Calculated properties

When Ni3Cu3Sn2 in #6 is calculated with MACE-MPA-0 (machine-learned potential), the lowest optical phonon frequency at Γ (imaginary shown as negative) is 77.60 cm^-1.